gas-phase ion-pair formation e⁻ + ScEtCl2 → ScEtCl⁺ (rearranged) + Cl⁻ + e⁻ by PBE0-D3(BJ)//ωB97X-D3(BJ) (remark: not checked against measurements) → thermodynamic threshold energy at 0 K 7.93 eV
dissociation of adsorbed Al(N(CH<sub>3</sub>)<sub>2</sub>)3 into adsorbed Al(N(CH<sub>3</sub>)<sub>2</sub>)2 and N(CH<sub>3</sub>)<sub>2</sub> on Al/Rh-terminated RhAl(110) by RPBE//rev-vdW-DF2 → forward barrier E<sub>a</sub>,fwd, referenced to the adsorbed reactant 0.45 eV, apparent activation barrier, referenced to the gas-phase reactant -0.38 eV
a-SiO<sub>2</sub> with an OH site density of 4.1 sites/nm², HfCl4 adsorbed on a full inhibitor layer of pivalic acid (bound by tBuCOOH + OH* → C5H9O2* + H2O; 2.8 per nm²), in-plane cell area 1.45 nm² by HSE06-D3(BJ)//r2SCAN+rVV10 (remark: not checked against measurements; one patch of a glass that a learned potential made; the slab has a lower form) → molecular adsorption energy, E(surface + molecule) − E(surface) − E(molecule) -1.17 eV
bixbyite In2O3 (Ia-3), interstitial O, charge +2 by r2SCAN (remark: such values missed their lab check, which had only other elements) → ΔE<sub>B</sub>(In 3d) w.r.t. perfect bulk (initial-state approx., 1 atom, 2.4 Å from defect center) 1.08 eV, ΔE<sub>B</sub>(In 3d) w.r.t. perfect bulk (initial-state approx., 1 atom, 2.6 Å from defect center) 1.11 eV, initial-state In 3d BE shift vs. pristine bulk (one atom at 2.8 Å from the defect center, lower-valued of 2 distinct environments there) 0.70 eV, initial-state In 3d core-level shift (CLS, binding-energy scale) from pristine bulk for one atom in the shell 2.8 Å from the defect center, higher in value of the shell's 2 site classes 0.82 eV, ΔE<sub>B</sub>(In 3d) w.r.t. perfect bulk (initial-state approx., 1 atom, 2.9 Å from defect center) 0.71 eV, ΔE<sub>B</sub>(In 3d) w.r.t. perfect bulk (initial-state approx., 1 atom, 3.1 Å from defect center) 0.93 eV
(Zn, Hf)-codoped w-AlN with Zn on 16.7% and Hf on 16.7% of cation sites, (0001) epitaxial film, -3% biaxial strain, alloy modeled by one Al<sub>32</sub>Zn<sub>8</sub>Hf<sub>8</sub>N<sub>48</sub> SQS by r2SCAN+rVV10 → effective coordination number of nitrogen 3.8, average bond length l<sub>av</sub> of N 1.911 Å
3C-SiC, Bi<sub>Si</sub> defect, q = +1, no scattering by free electrons or holes by r2SCAN + T-matrix and Boltzmann transport (remark: this method missed its lab check on dopants that give free carriers; the defect's scattering is probably a little low; rough, as it's largely extrapolated to long waves) → κ<sub>lat</sub>(300 K) at a defect concentration of 1×10²¹ cm⁻³ 46.0 W/(m K)
an isolated pair of neutral Cu and Rb atoms, lowest electronic state found, head-on collision, by centre-of-mass energy by scalar-relativistic r2SCAN (remark: not checked against measurements) → closest-approach distance at 1000 eV 0.594 Å, closest-approach distance at 3000 eV 0.413 Å
gaseous Ir(N2)⁺, triplet, cation of: (dinitrogen)iridium by ωB97X-D3(BJ) → net atomic charge of iridium in the Hirshfeld scheme 0.76 e, Hirshfeld charge on the dinitrogen ligand 0.24 e, Hirshfeld spin population on the Ir atom 1.98, Hirshfeld spin population on the dinitrogen ligand 0.02